formula, system, theory, remark, result
decomposition of surface-bound CH3CH(CH3)OH to surface-bound CH3C(CH3)OH and H on Rh(111) with 3.0 coadsorbed CH2CHCH2 per nm², slab cell with a surface area of 1.01 nm², RPBE//rev-vdW-DF2, -, energy of the activated complex relative to the reactant in the gas phase 2.15 eV
ligand-release step Mo((CH3)3CN)2(N(CH3)2)2_ads → Mo((CH3)3CN)2(N(CH3)2)_ads + N(CH3)2_ads on O-precovered Mo(321) (7.8 O per nm²), slab cell with a surface area of 1.67 nm², optB88-vdW//rev-vdW-DF2, "the same calculation in rev-vdW-DF2 missed its lab check on clean surfaces' barriers; the layer rearranges into a higher form than its reference, and a lower one may exist", "energy of the activated complex relative to the reactant in the gas phase -2.38 eV; ΔEa,app (covered − clean), with gas-phase reference states 2.00 eV"
the reaction Al(N(CH3)2)2(acac)* → Al(N(CH3)2)2* + acac* on Al/Ru-terminated RuAl(110), acac: acetylacetonate, RPBE//rev-vdW-DF2, -, energy of the activated complex relative to the reactant in the gas phase 0.64 eV
reaction Cu(P(CH3)3)(Cp)* → Cu(cyclo[CCHCHCHCH])(P(CH3)3)* + H* on Al-terminated θ-CuAl2(001) precovered with 6.6 CH3 per nm², slab cell with a surface area of 1.83 nm², optB88-vdW//rev-vdW-DF2, "the same calculation in rev-vdW-DF2 missed its lab check on clean surfaces' barriers; the layer rearranges into a higher form than its reference, and a lower one may exist", energy of the activated complex relative to the reactant in the gas phase 0.29 eV
the reaction RuCp2* → Ru(cyclo[CCHCHCHCH])(Cp)* + H* on Ru(0001) precovered with 7.5 CO per nm², 1.59 nm² cell, r2SCAN+rVV10//rev-vdW-DF2, the same calculation in rev-vdW-DF2 missed its lab check on clean surfaces' barriers; any barrier to entering the layer is left out, energy of the activated complex relative to the reactant in the gas phase -1.35 eV
CH3CH(CH3)OH* → CH3CH(CH2)OH* + H* on Ir(111) at a MeCp precoverage of 1.9 nm⁻², slab cell with a surface area of 1.61 nm², rev-vdW-DF2, this method missed its lab check on clean surfaces' barriers; any barrier to entering the layer is left out, energy of the activated complex relative to the reactant in the gas phase 0.14 eV
reaction Al(CH3)2Cl* → Al(CH3)Cl* + CH3* on Al/Ir-terminated IrAl(110) precovered with 9.8 F per nm², slab cell with a surface area of 1.02 nm², RPBE//rev-vdW-DF2, "the layer has a lower arrangement that the search missed; the barrier may be too high, as the path starts above the reactants' lowest state; the saddle has no imaginary mode on a rigid slab; the surface itself rearranges; the layer rearranges into a higher form than its reference, and a lower one may exist; the search may have missed a lower arrangement of the layer; may include a further rebuilding of the surface; an earlier saddle may be higher; further bonds break past the saddle", energy of the activated complex relative to the reactant in the gas phase -0.51 eV
reaction Ni(Me-amd)2* → Ni(Me-amd)* + Me-amd* on Ni/Si-terminated NiSi(111) precovered with 7.8 Ni per nm², "1.54 nm² cell, Me-amd: N,N'-dimethylacetamidinate", r2SCAN+rVV10//rev-vdW-DF2, the same calculation in rev-vdW-DF2 missed its lab check on clean surfaces' barriers; the saddle has no imaginary mode on a rigid slab, "energy of the activated complex relative to the reactant in the gas phase -4.51 eV; ΔEa,app (covered − clean), with gas-phase reference states 0.58 eV"